1. hydrophilite (CaCl2): r2SCAN meta-GGA cohesive energy 4.28 eV per atom [observed: cohesive energy 290.8 kcal/mol (standard atomization enthalpy)]
2. claudetite (As2O3) (P2_1/c, No. 14): r2SCAN meta-GGA cohesive energy 4.08 eV per atom [observed: cohesive energy 4.1007 eV per atom (claudetite, 0 K)]
3. tetragonal Na3PS4 (P-42_1c, No. 114): r2SCAN meta-GGA cohesive energy 3.36 eV per atom
4. ThSi (Pnma): r2SCAN+rVV10 cohesive energy 6.31 eV per atom